Calculated properties

InMe3 adsorbed on a free monolayer of WSe2, coverage 0.66 per nm², intact
functional: r2SCAN+rVV10
shortest In-Se bond length between adsorbate and surface: 3.15 angstrom